DFT results

Compound, Space group, System, Method, Result, measured
cubic Ba3MgN, #221, -, r2SCAN+D3(BJ), density of states within about 0.2 eV of the Fermi level 0.992 states/eV per atom, -
orthorhombic VWCN, #38, -, PBEsol, density of states within about 0.2 eV of the Fermi level 0.147 states/eV per atom; shear modulus (Hill average) 273.4 GPa; Young's modulus (Hill average) 659.2 GPa; Poisson's ratio (Hill average) 0.205; longitudinal speed of sound in a polycrystal 8.009 km/s; transverse speed of sound in a polycrystal 4.876 km/s, -
monoclinic MgSnO3, #11, -, LDA, calculated band gap 1.57 eV, "MgSnO3 (phase not stated): optical gap = 3.38 eV (film, direct allowed, spray-deposited from 1:1 Mg:Sn solution, annealed at 500 C, Tauc plot)"
cubic Ba2AlBiO6, #225, -, r2SCAN, elastic Debye temperature 490.5 K, -
tetragonal Sc2HfInC, #123, -, r2SCAN, volume 18.5 Å³ per atom, -
orthorhombic LaCuSe2, #51, -, HSE06, calculated smallest direct gap 1.281 eV, -
YInCu2O4, R-3m, 1 + 1 superlattice, evGW@r2SCAN, calculated band gap 2.32 eV, -
hexagonal BaIn2P2, #194, -, DD-RSH-CAM+SOC, calculated smallest direct gap 0.636 eV, -
Zr2NbN, P63/mmc, -, r2SCAN, calculated band gap 0.00 eV, -
orthorhombic TiZr2N, #71, -, PET-OMat-S (machine-learned potential), volume 16.9 Å³ per atom, -
orthorhombic Cu2CdSiS2Te2, #42, pressurized to 2 GPa, PBEsol, volume 22.0 Å³ per atom, -
monoclinic PtPdIn, #12, -, r2SCAN+SOC, volume 16.6 Å³ per atom, -